Calculated properties

At the r²SCAN+rVV10 level, Cr$_{3}$Pd intermetallic (space group Pm$\bar{3}$n, no. 223) (on the lattice of V3Pd) (remark: doubtful) shows an average DOS within approximately ±0.2 eV of the Fermi level of 0.723 states/eV per atom.
According to r2SCAN, magnesium mercury sulfide (MgHg$_{3}$S$_{4}$) (space group R3m, no. 160) has a direction-averaged hole mass m$_{h}$ (harmonic mean) of 0.152 mₑ.
At the mTASK level, beta-tridymite SiO$_{2}$ (+1.5% shear strain between [11-20] and [0001]) (remark: doubtful) shows a direction-averaged hole mass m$_{h}$ (harmonic mean) of 1.438 mₑ.
According to PBEsol, zinc nitride (ZnN$_{6}$) (space group C2, no. 5) (at 2 GPa) (remark: doubtful) has an electron band mass of 1.15 mₑ.
At the PBEsol level, Zn$_{3}$Hg$_{2}$MgCaS$_{7}$ (space group Cm, no. 8) shows a mean atomic volume of 22.7 Å^3/atom.
At the r2SCAN level, 9R-BaGeO$_{3}$ shows a bulk modulus B of 128 GPa.
According to HSE06, beta-PbO (-1% uniaxial strain along [010]) has a theoretical band gap of 2.93 eV. When unstrained PbO (massicot (β), Pbcm) is measured, the band gap is 2.8 eV (approximate value).
At the r2SCAN level, Hf4Fe4Co2Rh2AlIn3 (space group Fmm2) shows an average DOS within approximately ±0.4 eV of the Fermi level of 0.333 states/eV per atom.